Computed values

Crystal & Symmetry & System & Theory & Remark & Result \\
\hline
F-terminated Si(110) (one F per surface Si atom) & - & etch step (*Si)(*SiF)SiF2 + HCl(g) → (*Si)SiClF2 + *SiHF (HCl breaking the Si-Si chain bond; once the site has reacted with 1 F2), cell area 1.25 nm² & r²SCAN+rVV10 & this method missed its lab check on barriers & activation barrier (from the adsorbed state) 1.62 eV; transition-state energy (relative to the separated reactants) 1.36 eV; reverse barrier 1.80 eV; overall barrier (largest rise from any state to a later one) 1.62 eV \\
ZnO & - & Si atom occupying a Zn lattice site neighboring a Sn atom occupying a Zn lattice site, lowest-energy configuration for each charge state & r2SCAN & not checked against measurements & lowest principal value of the elastic dipole (positive if it expands the crystal) (charge +2, Fermi level at the valence band top) 8.2 eV; middle principal value of the elastic dipole (positive if it expands the crystal) (charge +2, Fermi level at the valence band top) 8.6 eV; highest principal value of the elastic dipole (positive if it expands the crystal) (charge +2, Fermi level at the valence band top) 15.3 eV \\
the reaction SiH3Cl* → SiH2Cl* + H* on Si-terminated C54-TiSi2(111) precovered with 3.7 N(CH3)2 per nm² & - & 1.36 nm² cell & optB88-vdW//rev-vdW-DF2 & the same calculation in rev-vdW-DF2 missed its lab check on clean surfaces' barriers; an adsorbed state may be short-lived; it may split as it lands; no saddle, as the path falls straight to the products & energy of the proposed path's top above the adsorbed reactant 0.22 eV \\
amorphous Al2O3 on amorphous InGaZnO4 & - & Ga atom (bonded to 3 O at 1.77 to 1.86 Å and 1 N at 2.10 Å; bonded to the added N; 4.2 Å into the amorphous InGaZnO4 from the interface) at an O vacancy with added N (charge +5; 3.5 Å into the amorphous InGaZnO4 from the interface) in a stack & HSE06 & one small model of the interface; includes a wider rearrangement of the stack; an unsure alignment; atoms move off their sites; the defect has rebonded away from its first site & intrinsic-atomic-orbital (IAO) charge of Ga (ground state) 0.98 e \\
a free-standing (011) film of 12 cation layers cut from non-polar orthorhombic (Pbcn) ZrO2 & - & indexed on a 5.0 × 5.6 × 5.2 Å cell, bare & r²SCAN+rVV10 & not checked against measurements; the Pbcn crystal isn't quite a minimum; it may have no barrier to the lower form; only metastable; the k-mesh can miss a band edge & electron affinity (from the bulk band edge, mean of both faces) 1.81 eV \\
abstraction SiH(CH$_3$)$_3$(g) + NH$_2$(g) → Si(CH$_3$)$_3$(g) + NH$_3$(g) & - & - & ωB97M-V//ωB97X-D3(BJ) & this method missed its lab check on activation energies & activation enthalpy at 298 K (from separated reactants, doublet path) 18.6 kJ/mol \\
Ta substituting for Si at the coincidence interface of Si-terminated CoSi2(111) with Ta-terminated WC-type TaN(0001) & - & areal solute density 1/0.86 nm⁻², commensurate 7:12 surface cells, θ = 10.9°, ε(TaN) = -2.2%, -2.2% & r2SCAN & not checked against measurements; an idealized interface, with no sites tried inside the TaN; the conductor would break within itself first & free-surface segregation energy from a substitutional site in bulk CoSi2 (negative if bound) (solute on the CoSi2 fracture surface) -0.38 eV \\
ZrSi$_2$ & No. 63 & Fe solute, chemical potentials bounded by the elemental phases or spontaneous vacancy formation, competing compounds not considered & RPBE on r²SCAN geometries & not checked against measurements & equilibrium activation energy of diffusion as an interstitial, from its most stable site (Zr-rich) 3.70 eV; equilibrium activation energy of diffusion as an interstitial, from its most stable site (Si-rich) 3.70 eV \\
α-cristobalite SiO$_2$(101) surface with 4.9 single silanol groups per nm² & - & band of the O-H stretch of OH bonded to Si (one mode per cell) at the reacting site after the step O-HfI3* + NH3 → O-HfI2(NH2)* + HI (earlier: HfI4 binds at O-H and loses I as HI), 1.6 nm² surface cell & r²SCAN+rVV10 & not checked against measurements; the product may have lower forms & infrared intensity (per cell, field normal to the surface) 5.7 km/mol \\
pristine W(100) & - & one impact of a neutral 25 eV He atom, normal incidence, impact parameters 0.93 Å to top-layer W and 1.44 Å to W at depth 1.5 Å, slab at 0 K, depth measured from the topmost host atom, positive inward & r²SCAN molecular dynamics & one trajectory, not a mean & kinetic energy of the projectile (at 0.4 fs) 24.97 eV; kinetic energy of the projectile (at 2.2 fs) 24.90 eV; kinetic energy of the projectile (at 4.1 fs) 24.72 eV; kinetic energy of the projectile (at 6 fs) 23.92 eV; kinetic energy of the projectile (at 8 fs) 17.36 eV; kinetic energy of the projectile (at 10.4 fs) 18.39 eV \\
(010)-oriented β-Ga$_2$O$_3$ with a hydroxylated surface (terminal OH: 5.8 × 10¹⁴ cm⁻², bridging OH: 5.8 × 10¹⁴ cm⁻²) & - & surface Ga atom (bonded to 5 O, and to O of the adsorbate; 1.8 Å below the adsorbate-free surface's top heavy atom) beside the adsorbed product of the step O-GaMe2* + H2O → O-GaMe(OH)* + CH4 (earlier: GaMe3 binds at O-H and loses Me as CH4), at a coverage of 0.73/nm² & r²SCAN ΔSCF on r²SCAN+rVV10 geometries & its lab check passed, but had no case like this; the product may have lower forms & core-level Ga 2p3/2 binding-energy shift (relative to the substrate's own line) -0.20 eV; initial-state part of the Ga 2p3/2 shift (relative to the substrate's own line) -0.44 eV; final-state (screening) part of the Ga 2p3/2 shift (relative to the substrate's own line) 0.24 eV \\
an adlayer of atomic H on Ir(100) & - & 1.19 nm² cell & rev-vdW-DF2 & - & mean formation energy per adsorbate (0.8 per nm², against H2(g)) -0.64 eV; mean formation energy per adsorbate (2.5 per nm², against H2(g)) -0.65 eV; mean formation energy per adsorbate (5.0 per nm², against H2(g)) -0.66 eV; mean formation energy per adsorbate (7.6 per nm², against H2(g)) -0.67 eV; mean formation energy per adsorbate (10.1 per nm², against H2(g)) -0.67 eV; mean formation energy per adsorbate (13.4 per nm², against H2(g)) -0.68 eV \\
the aqueous equilibrium [Ba(H2O)9]²⁺ + H3SiO4⁻ ⇌ [Ba(H3SiO4)(H2O)8]⁺ + H2O & - & ligand, in any protonation state: silicate & r²SCAN-D4/SMD//B3LYP-D4 with no outer waters & the same calculation in ωB97M-V/SMD missed its lab check; the method's mean absolute error on like measurements is 10.1 log units & log10 of the binding constant at 25 °C 4.8 \\
SnO$_2$ in non-crystalline form & - & one triplet O2 molecule, at one cell's bottleneck, in a ring of 6 Sn and 6 O atoms, centred 1.28 Å from the nearest atom of the undisturbed glass, closest contact O to O 2.15 Å, at the transition state & r²SCAN+rVV10 & a learned potential made the glass; bonds of the glass change; the search can miss sites where the gas takes an electron or reacts; a lower path may be missing; the top is approximate, as no saddle converged & harmonic wavenumber of the guest with the glass held still (highest mode) 1390 cm-1; harmonic wavenumber of the guest with the glass held still (2nd highest mode) 480 cm-1; harmonic wavenumber of the guest with the glass held still (3rd highest mode) 370 cm-1; harmonic wavenumber of the guest with the glass held still (4th highest mode) 290 cm-1; harmonic wavenumber of the guest with the glass held still (5th highest mode) 220 cm-1 \\
Eu-doped tetragonal (P42/nmc) HfO$_2$ with Eu on 18.8% of cation sites and compensating vacancies on 4.69% of O sites & - & stress-free, Hf$_{26}$Eu$_6$O$_{61}$ SQS supercell, one configuration & r²SCAN+rVV10 & this method missed its lab check; the polar phase is strongly distorted; a more distorted form of the stress-free polar phase is lower; the tetragonal cell is distorted, and is tetragonal only on average; nearer to cubic than to tetragonal & energy relative to the polar Pca21 phase -100.9 meV per formula unit \\
cubic BN (F-43m) doped with Ge on 3.12% of the N sites (2.7×10²¹ cm⁻³) & - & periodically repeated neutral impurity with 3m point symmetry, at the pure host's r2SCAN lattice constants, SOC not included & LAK on r²SCAN geometries & not checked against measurements; another form is close in energy, and other methods may prefer it & computed mean energy of the lowest majority-spin impurity band in the gap (above the valence band edge) 1.64 eV; computed bottom of the lowest majority-spin impurity band in the gap (above the valence band edge) 1.38 eV; computed top of the lowest majority-spin impurity band in the gap (above the valence band edge) 2.01 eV; filling of the lowest majority-spin impurity band in the gap 100 %; share on Ge of the lowest majority-spin impurity band in the gap 32 %; share on Ge's neighbors of the lowest majority-spin impurity band in the gap 28 % \\